Computed values

PBEsol run on In5Al [Fmmm], neutral Al-on-In antisite (10-fold site), 24-atom cell, In-rich (remark: doubtful) finished: defect formation energy = -0.3 eV
MACE-MPA-0+D3(BJ) (machine-learned potential) run on BaAgInP2 [C2/m], neutral Ba vacancy, 30-atom cell, from the pure elements finished: defect formation energy = 3.4 eV
r²SCAN run on trigonal Hg2Cd4SeTe5 [P3m1, trigonal], V_{Te}^× (site 1 of 5), 36-atom cell, μ_i = μ_i(pure element) finished: defect formation energy = 1.4 eV
PBEsol run on monoclinic HfAsO4F [C2/m, monoclinic], V_{F}^×, 28-atom cell, μ_i = μ_i(pure element) finished: defect formation energy = 4.7 eV